At the PET-MAD-S 1.6 (machine-learned potential) level, copper silicide (Cu5Si) [Amm2] shows a B_0 of 143 GPa.
At the r²SCAN+rVV10 level, SbICl6 [P-421m] shows an effective mass of electrons of 3.28 m_0.